[PBEsol] Ni2AlAs (Pmc21): volume = 13.0 Å³/atom